Crystal & Method & Remark & Calculated Eg of the dielectric [eV] \\
\hline
amorphous Hf0.8Ba0.2O1.8/GaN insulator-semiconductor interface & dielectric-dependent PBE0 & a learned potential made the glass & 6.16 \\
amorphous Ge0.9Si0.1O1.22N0.52/GaN insulator-semiconductor interface & dielectric-dependent PBE0 & a learned potential made the glass & 4.81 \\
amorphous Al0.5Si0.5O1.5N0.17/GaN insulator-semiconductor interface & dielectric-dependent PBE0 & a learned potential made the glass & 7.49 \\
amorphous Sn0.8Ga0.2O1.9 on GaN & dielectric-dependent PBE0 & a learned potential made the glass & 3.06 \\
amorphous Mg0.6Zr0.4O1.4/GaN insulator-semiconductor interface & dielectric-dependent PBE0 & a learned potential made the glass & 6.02 \\
amorphous Ca2La2O5/4H-SiC insulator-semiconductor interface & dielectric-dependent PBE0 & a learned potential made the glass & 5.06 \\
amorphous Al0.5Y0.5O1.29N0.14/4H-SiC insulator-semiconductor interface & dielectric-dependent PBE0 & a learned potential made the glass & 5.48 \\
amorphous Hf0.8Zr0.2O1.22N0.52 on 4H-SiC & dielectric-dependent PBE0 & a learned potential made the glass & 4.32 \\
amorphous Al0.7Sn0.3O1.65 on GaN & dielectric-dependent PBE0 & a learned potential made the glass & 5.10 \\
amorphous PrYO3/4H-SiC insulator-semiconductor interface & dielectric-dependent PBE0 & a learned potential made the glass; 4f levels left out & 5.38 \\
amorphous Hf0.8In0.2O1.9 on GaN & dielectric-dependent PBE0 & a learned potential made the glass & 4.98 \\
amorphous Al0.8Nb0.2O1.7 on GaN & dielectric-dependent PBE0 & a learned potential made the glass & 6.67 \\
amorphous Ta0.6Hf0.4O2.3/GaN insulator-semiconductor interface & dielectric-dependent PBE0 & a learned potential made the glass & 5.63 \\
amorphous Ti0.4Zr0.6O2/GaN insulator-semiconductor interface & dielectric-dependent PBE0 & a learned potential made the glass & 4.99 \\
amorphous Si0.6Sr0.4O0.97N0.42/GaN insulator-semiconductor interface & dielectric-dependent PBE0 & a learned potential made the glass & 5.83 \\
amorphous Y0.6Hf0.4O1.7 on GaN & dielectric-dependent PBE0 & a learned potential made the glass & 6.00 \\
amorphous Sc0.8Al0.2O1.5/GaN insulator-semiconductor interface & dielectric-dependent PBE0 & a learned potential made the glass & 6.04 \\
amorphous Ti0.9La0.1O1.95 on GaN & dielectric-dependent PBE0 & a learned potential made the glass & 4.75 \\
amorphous Nb0.6Zr0.4O2.3 on 4H-SiC & dielectric-dependent PBE0 & a learned potential made the glass & 5.17 \\
amorphous CaHfO3 on 4H-SiC & dielectric-dependent PBE0 & a learned potential made the glass & 5.95 \\
amorphous In0.8Ta0.2O1.7/GaN insulator-semiconductor interface & dielectric-dependent PBE0 & a learned potential made the glass & 3.55 \\
amorphous Nb0.7Ga0.3O2.2/GaN insulator-semiconductor interface & dielectric-dependent PBE0 & a learned potential made the glass & 5.67 \\
amorphous Ti0.9Al0.1O1.95/4H-SiC insulator-semiconductor interface & dielectric-dependent PBE0 & a learned potential made the glass & 4.75 \\
amorphous Si0.6Sc0.4O1.8/4H-SiC insulator-semiconductor interface & dielectric-dependent PBE0 & a learned potential made the glass & 7.85 \\
amorphous Al0.9Hf0.1O1.13N0.28/GaN insulator-semiconductor interface & dielectric-dependent PBE0 & a learned potential made the glass & 5.71 \\
amorphous Nd0.9Hf0.1O1.55 on GaN & dielectric-dependent PBE0 & a learned potential made the glass; 4f levels left out & 5.24 \\
amorphous ErTaO4 on 4H-SiC & dielectric-dependent PBE0 & a learned potential made the glass; 4f levels left out & 5.70 \\
amorphous Al0.9Tm0.1O1.5/GaN insulator-semiconductor interface & dielectric-dependent PBE0 & a learned potential made the glass; 4f levels left out & 6.97 \\
amorphous Al0.5Ge0.5O1.5N0.17/GaN insulator-semiconductor interface & dielectric-dependent PBE0 & a learned potential made the glass & 6.01 \\
amorphous Y0.5Zr0.5O1.07N0.46/4H-SiC insulator-semiconductor interface & dielectric-dependent PBE0 & a learned potential made the glass & 4.02 \\
amorphous Nb2Sr2O7/4H-SiC insulator-semiconductor interface & dielectric-dependent PBE0 & a learned potential made the glass & 5.91 \\
amorphous Nb0.6Ga0.4O2.1/4H-SiC insulator-semiconductor interface & dielectric-dependent PBE0 & a learned potential made the glass & 5.55 \\